* Cu$_4$NiSi$_2$S$_7$ in #1, substitutional germanium on the silicon site, on 1 of 4 sublattice sites: r2SCAN meta-GGA density of states within about 0.4 eV of the Fermi level 0.302 states/eV per atom, spin polarisation near the Fermi level -26.23 %, net spin moment of the cell 3.791 μB, largest spin moment on one atom 1.090 μB
* Hf$_4$VC$_5$ in #139: HSE06 hybrid DFT density of states within about 0.4 eV of the Fermi level 0.213 states/eV per atom
* LaIrAl$_2$ in #160, substitutional indium on the aluminum site (site 2 of 2), on 1 of 16 sublattice sites: DFT-LDA density of states within about 0.4 eV of the Fermi level 0.700 states/eV per atom
* Ti$_4$Co$_7$Ge$_6$ in #229, substitutional arsenic on the cobalt site (6-fold site), on 1 of 14 sublattice sites: MVS density of states within about 0.4 eV of the Fermi level 0.755 states/eV per atom, spin polarisation near the Fermi level -12.83 %, largest spin moment on one atom 1.176 μB
* LaY$_2$AlC in #123, neutral missing carbon atom, 40-atom simulation cell: HSE12s density of states within about 0.4 eV of the Fermi level 0.335 states/eV per atom
* CaPtAl$_4$ in #11, substitutional zinc on the aluminum site (4-fold site), on 1 of 16 sublattice sites: SCAN+rVV10 density of states within about 0.4 eV of the Fermi level 0.315 states/eV per atom
* TaNb$_7$As$_2$P$_6$ in #8: DFT (PBEsol) density of states within about 0.4 eV of the Fermi level 0.248 states/eV per atom
* Ca$_2$LaGa$_6$ in #162, neutral missing gallium atom, 54-atom simulation cell: DFT (PBEsol) density of states within about 0.4 eV of the Fermi level 0.539 states/eV per atom